Task: estimate the r²SCAN+U result for PbCuF6 (space group P-1).
Answer: average Bader volume of Pb 13.0 Å3, average Bader volume of Cu 8.7 Å3 and average Bader volume of F 14.6 Å3

Q: What does r2SCAN meta-GGA give for V2FeCo9 (space group P4/mmm, tetragonal)?
A: The Fermi-level DOS projected onto V 3d orbitals (per eV per V atom) is 0.39, the Fermi-level DOS projected onto Fe 3d orbitals (per eV per Fe atom) is 0.34 and the Fermi-level DOS projected onto Co 3d orbitals (per eV per Co atom) is 0.90.